Simulation summary

We ran DD-PBE0 on HSE06 geometries on a cadmium–cadmium defect pair (Cd_Ga–Cd_Ga) in zinc-blende GaP in F-43m, #216 (charge -1, spin 1/2, about C2v symmetry, nucleus: P with 4 Ga at 2.35 to 2.36 Å, 3.74 Å from the atom with the most spin, mean of 4 alike) (remark: the isotropic part lacks core polarization) and found that its ³¹P Fermi contact hyperfine constant is 6.21 MHz and its ³¹P anisotropic hyperfine coupling constant b (A∥ = a + 2b) is 7.93 MHz.